Computed values

When a surface Si atom (bonded to 3 Si, and to P of the adsorbate; 0.5 Å below the adsorbate-free surface's top heavy atom) beside intact adsorbed PH3 on clean Si(100)-p(2×2) with buckled dimers (adsorbed at an areal density of 0.85/nm²) is calculated with r2SCAN on r2SCAN+rVV10 geometries, the ground-state Bader charge of Si is 0.09 e and the Bader charge of Si with the core hole (hole charge included) is -0.83 e.
When an inhibitor layer of pyridine (bound by pyridine → C5H4N* + ½ H2) on bare Mo(110) (1.54 nm² cell, 0.7 molecules per nm²) is calculated with r2SCAN+rVV10, the θ$_{vdW}$ is 0.21, the maximum gap diameter, d$_{max}$ is 8.8 Å and the average height of each molecule's highest atom above the surface is 2.9 Å.
We ran DD-RSH-CAM on N on O's site in monoclinic ZrO2 (P21/c) (on the 4e site with 3 Zr + 1 O neighbours at a mean 2.21 Å) (remark: an unsure finite-size correction; the carriers may be the host's own; a charge may not be stable; this method missed its lab check) and found that its (5+/4+) thermodynamic transition level above the valence band edge is 1.31 eV and its (5+/4+) thermodynamic transition level below the conduction band edge is 4.98 eV.
We ran rev-vdW-DF2 on Ti(NH$_3$)I adsorbed on TiN(100) exposing both N and Ti atoms and found that its q$_{ads}$ (Bader) is 0.38 e, its ΔΦ (after minus before adsorption) at one adsorbate per 1.07 nm² is -0.15 eV and its ω$_{max}$ of the adsorbate (harmonic) is 3405 cm-1.
When CH₂CNC(ads) → CH₂C(ads) + CN(ads) on mixed-terminated (Co/Si) CoSi(100) is calculated with harmonic transition-state theory on RPBE//rev-vdW-DF2, the log10 of the forward rate coefficient in s⁻¹ at 200 °C is 3.7, the log10 of the forward rate coefficient in s⁻¹ at 300 °C is 5.5, the log10 of the forward rate coefficient in s⁻¹ at 400 °C is 6.7 and the log10 k$_b$ (s⁻¹ per site, unit coverages) at 300 °C is 8.3.
When CH$_2$CHCHC(ads) → CHCHCHC(ads) + H(ads) on Al$_3$Sc(111) with mixed Al/Sc termination is calculated with harmonic transition-state theory on RPBE//rev-vdW-DF2, the log10 of the forward rate coefficient in s⁻¹ at 200 °C is 4.6, the log10 of the forward rate coefficient in s⁻¹ at 300 °C is 6.1, the log10 of the forward rate coefficient in s⁻¹ at 400 °C is 7.1 and the log10 k$_b$ (s⁻¹ per site, unit coverages) at 300 °C is 3.3.
We ran LDA on r2SCAN+rVV10 geometries on a short-circuited Al(001)/BaTiO$_3$(001)/Al(001) capacitor with a tetragonal P4mm film (16 cation planes thick, ending in TiO2 below and BaO above, fcc Al strained to fit the film, abrupt single-domain model, polarized toward the top interface, polarity named as it started) (remark: not checked against measurements; the film lost most of its polarization as it relaxed; an electrode reconstructed; carriers spilled into the film in r2SCAN+rVV10, so barriers and fields reflect a pinned band edge, not the interface; rough, as the potential in the film isn't linear) and found that its out-of-plane electric field in the film (negative when opposite to the polarization) is -1.3 MV/cm.
We ran r²SCAN on w-GaN:Lu with Lu at 41.7% of cation sites (zero external stress, random alloy modelled by one Ga$_{28}$Lu$_{20}$N$_{48}$ SQS) (remark: not checked against measurements) and found that its open-circuit LA velocity along c, v$_L$^D is 5.34 km s⁻¹.
We ran r2SCAN+rVV10 on perovskite SrTiO3 with 2 Ta for Ti and 1 Sr vacancy in 4 formula units (lowest arrangement found, stress-free, space group C2, pseudocubic axes a ≤ b ≤ c) (remark: this method missed its lab check; the cell is polar, so this may be a frozen ferroelectric's response; its symmetry isn't settled; omits the quantum motion that keeps real SrTiO3 non-polar) and found that its a-axis soft-mode frequency is 26 cm-1, its soft phonon frequency for polarization along b is 107 cm-1, its soft-mode frequency along the c axis is 48 cm-1, its soft-mode share of the a-axis lattice permittivity is 0.48, its fraction of the b-axis ionic permittivity due to the soft mode is 0.68 and its Δε$_{soft}$/ε$_{ion}$ along c is 0.13.
We ran ωB97M-V//ωB97X-D3(BJ) on the gas-phase ion-pair formation e⁻ + Te(SMe)2 → Te(SMe)⁺ + SMe⁻ + e⁻ (remark: not checked against measurements; a ground state's spin is unsure) and found that its thermodynamic threshold (T = 0 K) is 8.51 eV.
We ran B2GP-PLYP-D3(BJ)//ωB97X-D3(BJ) on gaseous HSCH2CH2SH (name: 1,2-ethanedithiol) and found that its IE_v is 9.15 eV and its adiabatic IP is 8.48 eV.
When the band of the rock of CH3 bonded to O (mixed with the bend of NH bonded to two Si; 7 modes per cell) at the reacting site after the step N-H* + Hf(OMe)4 → N-Hf(OMe)3* + MeOH on (0001) face of beta-Si$_3$N$_4$ carrying 6.0 NH$_2$ sites and 6.0 NH sites per nm² (simulation cell of 1.5 nm²) is calculated with rev-vdW-DF2 (remark: such values missed their lab check in r2SCAN+rVV10; the product may have lower forms), the ω$_{harm}$ (intensity-weighted mean) is 1145 cm-1.
When the gas-phase dissociation SiF2(OiPr) → SiF2 + OiPr is calculated with B2GP-PLYP-D3(BJ)//ωB97X-D3(BJ) (remark: not checked against measurements), the bond dissociation energy (BDE) at 0 K is 3.01 eV.
We ran r2SCAN + a Boltzmann size-effect model on Ni$_3$Sn (Pmmn) ((101) surface on top, current in-plane and orthogonal to [010], single-crystal, purely diffuse surfaces, a the shorter of the a and b axes) (remark: not checked against measurements; its bulk resistivity comes from a calculation that missed its lab check) and found that its resistivity of a 5 nm wide square wire at 295 K is 27.1 μΩ-cm, its resistivity of a 10 nm wide square wire at 295 K is 17.2 μΩ-cm and its resistivity of a 20 nm wide square wire at 295 K is 12.1 μΩ-cm.
We ran HSE06 on substitutional P on an In site near the HfO$_2$/InP(001) interface with In-terminated InP (3.6 Å into the InP from interface 1, the upper cation-terminated (001) face of InP against HfO2, at a site bonded to 4 P) (remark: one site in one model; includes a wider rearrangement of the stack; its depth differs with its charge; this method missed its lab check; includes rebonding) and found that its configuration coordinate displacement ΔQ for the +2/0 transition is 28.4 amu^½ Å.
When a silicon–oxygen divacancy in quartz (silicon(IV) oxide) (P3$_2$21) (charge +1, spin 1/2, about C1 symmetry, nucleus: O with 2 Si at 1.58 to 1.62 Å, 2.39 Å from the atom with the most spin) is calculated with DD-PBE0 on HSE06 geometries (remark: this charge is never the stable one), the Fermi contact hyperfine coupling a$_{iso}$ of ¹⁷O is -6.79 MHz, the b(¹⁷O) in A∥ = a + 2b is -6.05 MHz, the ¹⁷O quadrupole coupling constant is -5.11 MHz and the spin density integrated over the atom's Voronoi cell is 0.029 electrons.
We ran r²SCAN on a free-standing [100] nanowire (d = 1.84 nm) of RhAl (rhodium aluminide) (Pm$\bar{3}$m) (60 atoms per unit cell, composition Al$_{30}$Rh$_{30}$) and found that its fractional coordination loss 1 − ⟨Z⟩/Z$_{bulk}$ of the ideal cut (neighbors within 3.09 Å) is 14 % and its proportion of under-coordinated atoms in the unrelaxed, as-cut geometry is 47 %.
We ran r²SCAN on an H atom (neighbours Zn at 1.71 Å (which has 3 O), Zn at 1.82 Å (4 O), Zn at 2.12 Å (4 O); nearest O at 2.51 and 2.62 Å) at interstitial H (charge 0; as H on metal; nearest metals Zn at 1.7 Å, Zn at 1.8 Å, Zn at 2.1 Å, Zn at 3.0 Å and Zn at 3.1 Å) in amorphous ternary oxide containing indium and zinc in a mole ratio of 1 to 5 (remark: a learned potential made the glass; the structure isn't a minimum in HSE06; this form is never the stable one in HSE06) and found that its ¹H a$_{iso}$ is 445 MHz, its A$_{min}$(¹H) (hyperfine principal value of smallest magnitude) is 444 MHz, its middle eigenvalue of the ¹H hyperfine matrix (ordered by magnitude) is 445 MHz and its A$_{max}$(¹H) (hyperfine principal value of largest magnitude) is 448 MHz.
When Se substituting for Te at the (111) coherent twin boundary in ZnTe (zinc telluride) (F$\bar{4}$3m) (rotational twin, defect charge q = 0) is calculated with PBEsol on r2SCAN geometries (remark: not checked against measurements), the segregation energy at the site closest to the fault plane (negative = bound) is 0.005 eV and the segregation energy at the lowest-energy site near the fault (negative = bound) is 0.001 eV.
When an inhibitor layer of butyltrihydroxysilane (bound by Si(nBu)(OH)3 → SiC4H11O3* + ½ H2) on bare Cu(111) (1.48 nm² cell, 0.7 molecules per nm²) is calculated with r2SCAN+rVV10, the θ$_{vdW}$ is 0.29, the maximum gap diameter, d$_{max}$ is 7.9 Å and the average height of each molecule's highest atom above the surface is 4.8 Å.
We ran r2SCAN+rVV10 on rescaled rev-vdW-DF2 geometries on the Si-terminated TaSi$_2$(10$\bar{1}$2) slab with one Sn atom substituted for Si in its uppermost atomic plane (remark: the same calculation in rev-vdW-DF2 missed its lab check on pure metals) and found that its ΔE$_{sub}$ for host + α-Sn(s) → Sn-substituted host + Si(s) is -0.06 eV and its E$_{segr}$ from a like site at 4.2 Å depth to this site (negative if exothermic) is -1.80 eV.
We ran DD-PBE0 on HSE06 geometries on an interstitial H atom neighboring a C dopant on an O site in monoclinic hafnium(IV) oxide (P2$_1$/c) (net charge 0, electron spin 1/2, host O site with 3 bonds to Hf averaging 2.08 Å, symmetry close to C1) (remark: this charge is never the stable one) and found that its sum of C atomic spin populations is 0.68 electrons, its sum of H atomic spin populations is 0.06 electrons, its sum of Hf atomic spin populations is 0.08 electrons and its sum of O atomic spin populations is 0.17 electrons.
We ran PBE0-D3(BJ) on gaseous [Sc(NCO)3]2 and found that its shortest Sc-N bond in the coordination sphere of the central atom is 1.971 Å, its longest Sc–N coordination distance at the Sc center is 2.169 Å, its intrinsic atomic orbital (IAO) charge of the central Sc atom is 1.44 e, its Bader charge of the central Sc atom is 2.11 e and its d(M···M), M = central atom is 3.292 Å.
We ran ωB97M-V/SMD//B3LYP-D4 on the second transition state in the aqueous cleavage of the Si-O bond of Si(CH3)(OH)2-OSiH3 (a cluster model of a low-k organosilicate) by OH⁻ with N(CH3)4⁺ (3 further explicit waters, etchant at 1 mol/L, its parts already together, associative path; at this point: Si-O breaks) and found that its WBI of the Si–O bond to the leaving group is 0.22, its IAO atomic charge at the Si centre is 1.79 e and its q$_{IAO}$(leaving O) is -1.05 e.
We ran LAK on r2SCAN geometries on a Zn atom (bonded to 4 O at 1.88 to 2.02 Å) in melt-quenched amorphous InGaZnO$_4$ (quench rate 3 K/ps) (melt-quench model no. 4, without defects) (remark: such values missed their lab check; a learned potential made the glass) and found that its ⁶⁷Zn quadrupole coupling constant (C_Q) is -19.5 MHz.
When the gas-phase reaction NbF$_5$ + N$_2$H$_4$ → Nb(NH$_2$NH)F$_4$ + HF is calculated with ωB97M-V//ωB97X-D3(BJ) (remark: this method missed its lab check on transition metals' reaction enthalpies), the Δ$_r$H(298 K) is 19.6 kJ/mol, the Gibbs free energy of reaction at 100 °C and 1 bar is 29.0 kJ/mol, the Gibbs free energy of reaction at 200 °C and 1 bar is 31.1 kJ/mol, the Gibbs free energy of reaction at 300 °C and 1 bar is 32.9 kJ/mol and the Gibbs free energy of reaction at 400 °C and 1 bar is 34.6 kJ/mol.
When a Cl dopant on an Al site in Cu$_3$Al (Pmmn) (a < b setting) is calculated with PBEsol (remark: not checked against measurements), the E$_f$ − E$_f$,min for Cl sites, Cu-rich limit bounded by zero native defect formation energy is 0.00 eV, the E$_f$ − E$_f$,min for Cl sites, Al-rich limit bounded by zero native defect formation energy is 0.43 eV and the ΔE$_f$ relative to the most stable Cl site (midpoint chemical potentials) is 0.03 eV.
We ran scalar-relativistic r2SCAN on the Sr + Ta system (two neutral atoms in free space) (lowest electronic state obtained, classical binary collision, repulsive part of the potential only, energy in the centre-of-mass frame) (remark: not checked against measurements) and found that its σ$_{MT}$(E = 100 eV) is 5.06 Å², its σ$_{MT}$(E = 300 eV) is 3.24 Å², its σ$_{MT}$(E = 1000 eV) is 1.83 Å² and its σ$_{MT}$(E = 3000 eV) is 1.01 Å².
We ran PBE0-D3(BJ) on gaseous [Mg(CF3)2]2 (remark: a species has a lower, rearranged form) and found that its shortest Mg-C bond in the coordination sphere of the central atom is 2.133 Å, its longest Mg–C coordination distance at the Mg center is 2.666 Å, its intrinsic atomic orbital (IAO) charge of the central Mg atom is 1.49 e, its Bader charge of the central Mg atom is 1.69 e and its d(M···M), M = central atom is 3.753 Å.
We ran r²SCAN on an O atom (bonded to 3 Ga; 3.18 Å from the defect) at an O vacancy holding one H (charge -1; as H on metal; the missing O was bonded to 3 Ga; nearest metals Ga at 1.3 Å, Ga at 1.6 Å, Ga at 2.6 Å, Ga at 3.5 Å and Ga at 3.5 Å) in a-Ga$_2$O$_3$ (remark: such values missed their lab check; a learned potential made the glass; metals trap two of the electrons, and in HSE06 such forms are almost never as stable as charge +1; the sign means little, as η is near 1) and found that its ¹⁷O quadrupolar coupling constant C_Q is 5.13 MHz and its quadrupolar asymmetry parameter η$_Q$ is 0.96.
We ran rev-vdW-DF2 on r2SCAN+rVV10 geometries on the reaction Si-C + NH3 → Si-NH2 + H-C of one molecule with one Si-C bond in Si$_{40}$C$_{44}$H$_{60}$ model of a-SiC:H at 42 at% H (single typical site, bond length 1.88 Å, first shell of target Si: 4 C, of leaving C: 2 H and 2 Si, angles to the bond at C: 107°, 108°, 111°) (remark: not checked against measurements; the glass is a bond-switching model) and found that its initial-state energy (molecule next to the bond) referenced to the free gas and the bare glass is -0.30 eV.
We ran CCSD(T)//ωB97X-D3(BJ) on the gas-phase electron-impact dissociative ionization HfHCl$_2$ + e⁻ → H⁺ + HfCl$_2$ + 2e⁻ (remark: not checked against measurements; spin-contaminated) and found that its thermodynamic threshold (T = 0 K) is 16.56 eV.